## CuPt-type PdAg
PBEsol+DMFT results
highest long-lived on-site d-electron moment in the paramagnetic (PM) phase: 0.027 Bohr magnetons
highest instantaneous on-site magnetic moment of the d electrons: 0.608 Bohr magnetons
quasiparticle mass renormalisation: 1.046

## strontium lanthanum palladium arsenide SrLaPd4As4 (#65)
PBEsol+DMFT results
highest long-lived on-site d-electron moment in the paramagnetic (PM) phase: 0.024 Bohr magnetons
highest instantaneous on-site magnetic moment of the d electrons: 0.718 Bohr magnetons
quasiparticle mass renormalisation: 1.018

## MnFe2Si (Fm-3m)
PBEsol+DMFT results
highest long-lived on-site d-electron moment in the paramagnetic (PM) phase: 2.700 Bohr magnetons
highest instantaneous on-site magnetic moment of the d electrons: 3.038 Bohr magnetons

## LaMnAsO6 (P312)
PBEsol+DMFT results
highest long-lived on-site d-electron moment in the paramagnetic (PM) phase: 2.959 Bohr magnetons
highest instantaneous on-site magnetic moment of the d electrons: 3.160 Bohr magnetons